[LDA] Cs₂MoF₆ (space group P3̄m1, #164): volume per atom = 17.0 A^3/atom
[HSE12s] CoCu15 (space group P-6m2): volume per atom = 12.3 A^3/atom
[HSE] AlAsSSe₃ (space group P1, #1), -0.8% uniaxial strain along [010]: calculated electronic band gap = 1.95 eV
[GGA-PBEsol] Eu6Pt2Au (space group P-31m): calculated density = 8.371 g/cc, average distance from each atom to its closest neighbor = 2.876 Å, a-axis lattice constant = 7.152 Å, c-axis lattice parameter = 6.712 Å, ⟨d_NN⟩ (Eu site, 3-fold coordination) = 2.905 Å
[HISS] Co₄PtSi₅ (space group P4/m, #83): electronic DOS in a window of about ±0.2 eV centered on the Fermi energy = 0.225 states/eV per atom, spin polarization near E_F = -30.63 %, highest spin magnetic moment among all atomic sites = 0.923 Bohr magnetons
[GGA-PBEsol] α-CsPbI₃: electron effective mass m* = 0.15 m₀
[LAK] HfVO₄ (space group P4/nmm, #129): net magnetization = 0.17 μ_B/atom
[SevenNet-0 (machine-learned potential)] ScSn₂TaO₆ (space group Fm3̄m, #225): volume per atom = 13.7 A^3/atom